Compound & System & Functional & Remark & IAO-derived net atomic charge q(C) in the ground state [e] \\
\hline
SiO$_2$/4H-SiC stack with (0001) and (000-1) interfaces (model 4) & C atom (bonded to 4 Si at 1.83 to 1.91 Å; 2.7 Å from the defect's centre; 1.4 Å into the 4H-SiC from the interface at the Si face (0001) of 4H-SiC) at a C dangling bond (backed by three Si, a C adatom on the hollow site) (charge -1; 0.4 Å into the amorphous SiO2 from the interface at the Si face (0001) of 4H-SiC) in a stack & HSE & one small model of the interface & -1.13 \\